Computed values

We ran r2SCAN+rVV10 on the (010) facet of orthorhombic Sc₂CoAs [Amm2, #38] (10.7 Å thick film) and found that its calculated energy gap is 0.0 eV. When the (110) facet of orthorhombic Ni₃AsS [Pmc2₁, #26] (9.5 Å thick film) is calculated with HSE06 hybrid DFT, the calculated energy gap is 0.0 eV. When the (101̄0) facet of trigonal YGa₃Al₂ [P3̄m1, #164] (11.7 Å thick film) is calculated with HSE12, the calculated energy gap is 0.0 eV. We ran HSE12 on rhombohedral PtNi₂Si₃ [R3m, #160] and found that its calculated energy gap is 0.0 eV.